First-principles data

crystal  symmetry  system  method  density of states within about 0.4 eV of the Fermi energy [states/eV per atom]
TaWMoP$_{3}$  P$\bar{6}$m2  vanadium-on-molybdenum substitution, 1 in 6  r2SCAN+rVV10  0.408